DFT results

| formula | symmetry | case | theory | remark | substitution energy E_sub [eV] |
|---|---|---|---|---|---|
| tetragonal ordered Mg0.8Cd0.2O | I4/m, No. 87 | point defect Cu_Cd, 1 in every 4 substituted | PET-OMat-S (machine-learned potential) | - | 0.82 |
| Cu | Fm-3m | Li substituting for Cu, 1 in 27 | DFT (PBE) | doubtful: it includes the strain energy of another functional's geometry | -0.17 |
| Zr3CN2 | I4/mmm | Cl substituting for N, 1 in 10 | SevenNet-l3i5 (machine-learned potential) | - | 2.24 |
| cubic Hf4CN3 | Pm-3m, No. 221 | point defect H_N, 1 in every 12 substituted | DFT (PBE) | - | 3.31 |
| NiO | Fm-3m | In substituting for Ni, 1 in 16 | DFT (PBE) | not the ground state | -1.27 |
| trigonal SnAgSc | P31m, No. 157 | point defect Al_Sn (next to 6 Ag and 3 Sc), 1 in every 9 substituted | DFT (PBEsol) | - | 0.13 |
| trigonal AlAg | P3m1, No. 156 | point defect Au_Ag (site 1 of 4), 1 in every 16 substituted | MACE-MPA-0 (machine-learned potential) | - | -0.17 |
| hexagonal WZrCS | P-6m2, No. 187 | point defect Te_S (next to 6 Zr), 1 in every 8 substituted | DFT (PBE) | doubtful: it includes the strain energy of another functional's geometry | 2.77 |
| Nb4AsP3 | Pmm2 | Te substituting for As, 1 in 4 | AM05 | doubtful: it includes the strain energy of another functional's geometry | 1.29 |
| TaNbCoAl | F-43m | W substituting for Nb, 1 in 8 | PET-OMat-S (machine-learned potential) | - | -0.08 |
| trigonal ordered W0.5Mo0.5N | P3m1, No. 156 | point defect Hf_W (site 2 of 2), 1 in every 8 substituted | AM05 | doubtful: it includes the strain energy of another functional's geometry | -2.42 |
| tetragonal TiZr2SiO8 | I-4m2, No. 119 | point defect Sb_Ti, 1 in every 4 substituted | SevenNet-l3i5 (machine-learned potential) | - | 6.03 |
| trigonal Sn3HfS2Se6 | P3m1, No. 156 | point defect As_Se (site 3 of 6), 1 in every 18 substituted | PBE+D3(BJ) | - | 2.12 |
| NiAs-type NiTe | P6_3/mmc, No. 194 | point defect Co_Ni, doped at 1 in 16, biaxially strained by +0.5% in the (0001) plane | PET-OMat-S (machine-learned potential) | - | 0.24 |
| hexagonal HgPtMgSi | P6_3mc, No. 186 | point defect Al_Hg, 1 in every 8 substituted | DFT (PBE) | - | -1.30 |
| monoclinic TaNb2TiC4 | P2/m, No. 10 | point defect Hf_Ta, 1 in every 4 substituted | DFT (r2SCAN) | - | -0.63 |
| NbWCN | P3m1 | Sn substituting for W, 1 in 9 | DFT (r2SCAN) | doubtful: it includes the strain energy of another functional's geometry | 5.10 |
| monoclinic ordered MoS0.25Se1.75 | Pm, No. 6 | point defect Cl_Se (site 5 of 7), 1 in every 14 substituted | PET-OMat-S (machine-learned potential) | doubtful: it includes the strain energy of another functional's geometry | 0.23 |
| orthorhombic CdCa3O4 | Cmmm, No. 65 | point defect Cl_O (next to 5 Ca and 1 Cd), 1 in every 16 substituted | MACE-MPA-0 (machine-learned potential) | - | 2.60 |
| trigonal NbWS2Se2 | P3m1, No. 156 | point defect P_S (next to 3 W), 1 in every 8 substituted | PBE+D3(BJ) | - | 1.76 |
| rock-salt InN | Fm-3m | Sb substituting for In, 1 in 16 | PET-MAD-S 1.6 (machine-learned potential) | - | 0.97 |
| monoclinic SnGe2O6 | C2, No. 5 | point defect Bi_Sn, 1 in every 4 substituted | DFT (r2SCAN) | - | 2.57 |
| MgYAg | P31m | Zr substituting for Y, 1 in 9 | vdW-DF2 | doubtful: it includes the strain energy of another functional's geometry | 1.09 |
| cubic ordered Hf0.5Zr0.5Mo2 | F-43m, No. 216 | point defect Sc_Zr, 1 in every 4 substituted | PET-OMAD-S (machine-learned potential) | - | 0.26 |